According to SCAN, ordered Ta0.5Nb0.5N (No. 150) (remark: doubtful: it includes the strain energy of another functional's geometry) has a TaN–NbN mixing energy (P-62m endmembers as reference) of -2.816 meV/atom.